Computed values

| Formula | Symmetry | System | Theory | Result |
|---|---|---|---|---|
| Ta4Nb3C7 | R-3m | +1.5% equibiaxial strain in (0001) | PET-MAD-S 1.6 (machine-learned potential) | strain energy 5.285 meV per atom; mean in-plane stress σ∥ (positive = tensile) 5.130 GPa |
| Nb4AsP3 | C2 | +2.4% equibiaxial strain in (001) | DFT-LDA | average DOS within approximately ±0.2 eV of the Fermi level 0.163 states/eV per atom |
| Ba2Ni2OS2F2 | I4/mmm | - | PET-OMat-S (machine-learned potential) | lowest q = 0 optical phonon frequency ν_opt (minus sign if imaginary) 78.98 cm-1 |
| SnGeSi | P3m1 | - | GFN1-xTB (tight binding) | volume 26.1 Å³ per atom |
| Fe2Ru3Ni3 | Pmmm | [010] axis strained uniaxially by +1.2% | DFT (PBEsol) | unit cell dimension a 3.539 Å; cell parameter along the b axis 3.659 Å; lattice parameter c 7.278 Å; crystallographic density Dx 10.41 g/cm3; average nearest-neighbor distance ⟨dNN⟩ 2.529 Å; shortest Ni–X distance (X in the first shell) 2.523 Å |
| Mg2In2O5 | P63/mmc | (11-20) plane strained biaxially by +2%, remaining dimensions unchanged | DFT (PBE) | strain energy 8.060 meV per atom; mean in-plane stress σ∥ (positive = tensile) 4.948 GPa |
| ZnHgSSe | R3m | - | DFT (PBEsol) | volume 23.9 Å³ per atom |
| Pb4SSeTe2 | R3m | +1% equibiaxial strain in (0001) | GFN1-xTB (tight binding) | volume 27.3 Å³ per atom |